Computed values

We ran r2SCAN with spin–orbit coupling on S8Sn3Te [R-3m] (remark: The undoped crystal's own electrons and holes change the coefficient by 10 μV/K or more up to 10¹⁹ per cm³ at 600 K and up to 10¹⁹ at 900 K, and the second set's often at heavier doping and lower temperature too. Those values, of which some even have their sign reversed, hang on the gap, and on giving electrons and holes the same relaxation time. r2SCAN usually makes a gap too narrow. HSE06 gives these bands a gap of 0.96 eV) and found that its thermopower S (undoped, T = 300 K) is -271 μV/K, its thermopower S (undoped, T = 600 K) is -148 μV/K and its thermopower S (undoped, T = 900 K) is -112 μV/K. We ran r2SCAN with spin–orbit coupling on In2O7Sn2 [Fd-3m] (remark: The undoped crystal's own electrons and holes change the coefficient by 10 μV/K or more up to 10¹⁸ per cm³ at 900 K, and the second set's often at heavier doping and lower temperature too. Those values hang on the gap, and on giving electrons and holes the same relaxation time. r2SCAN usually makes a gap too narrow. HSE06 gives these bands a gap of 1.96 eV) and found that its thermopower S (undoped, T = 600 K) is -691 μV/K and its thermopower S (undoped, T = 900 K) is -462 μV/K. We ran r2SCAN with spin–orbit coupling on half-Heusler HfIrSb and found that its thermopower S (undoped, T = 600 K) is -296 μV/K and its thermopower S (undoped, T = 900 K) is -122 μV/K. When MgSnSr [Pnma] is calculated with r2SCAN with spin–orbit coupling (remark: The undoped crystal's own electrons and holes change the coefficient by 10 μV/K or more up to 10¹⁹ per cm³ at 300 K, up to 10²⁰ at 600 K and up to 10²⁰ at 900 K, and the second set's often at heavier doping and lower temperature too. Those values, of which some even have their sign reversed, hang on the overlap, and on giving electrons and holes the same relaxation time. r2SCAN can close a real gap. HSE06 gives these bands no gap), the thermopower S (undoped, T = 300 K) is -29 μV/K, the thermopower S (undoped, T = 600 K) is -45 μV/K and the thermopower S (undoped, T = 900 K) is -46 μV/K. When As3BrHg2 [C2/c] is calculated with r2SCAN with spin–orbit coupling (remark: The undoped crystal's own electrons and holes change the coefficient by 10 μV/K or more up to 10¹⁸ per cm³ at 900 K, and the second set's often at heavier doping and lower temperature too. Those values hang on the gap, and on giving electrons and holes the same relaxation time. r2SCAN usually makes a gap too narrow. HSE06 gives these bands a gap of 1.45 eV), the intrinsic thermopower along the most conductive direction at 600 K is -412 μV/K, the intrinsic thermopower along the most conductive direction at 900 K is -309 μV/K, the thermopower S at 600 K (undoped, direction of second-highest electrical conductivity) is -518 μV/K, the thermopower S at 900 K (undoped, direction of second-highest electrical conductivity) is -357 μV/K, the Seebeck coefficient S of the undoped material at 600 K along the principal axis of lowest conductivity is -183 μV/K and the Seebeck coefficient S of the undoped material at 900 K along the principal axis of lowest conductivity is -152 μV/K. We ran r2SCAN with spin–orbit coupling on RuGa2 [Fddd] (remark: The undoped crystal's own electrons and holes change the coefficient by 10 μV/K or more up to 10¹⁹ per cm³ at 600 K and up to 10¹⁹ at 900 K, and the second set's often at heavier doping and lower temperature too. Those values hang on the gap, and on giving electrons and holes the same relaxation time. HSE06 gives these bands a gap of 0.59 eV) and found that its Seebeck coefficient S_c of the undoped material at 300 K is 251 μV/K, its Seebeck coefficient S_c of the undoped material at 600 K is 126 μV/K and its Seebeck coefficient S_c of the undoped material at 900 K is 105 μV/K. We ran HSE06 with spin–orbit coupling on HgP2 [Pna21] and found that its a-axis Seebeck coefficient α_a (undoped, T = 900 K) is 157 μV/K, its thermopower S (undoped, b direction, 900 K) is -124 μV/K and its Seebeck coefficient S_c of the undoped material at 900 K is 39 μV/K. When Ba2Ca2Bi2Se [I4/mmm] is calculated with HSE06 with spin–orbit coupling, the thermopower S (undoped, T = 300 K) is 55 μV/K, the thermopower S (undoped, T = 600 K) is 30 μV/K and the thermopower S (undoped, T = 900 K) is 23 μV/K.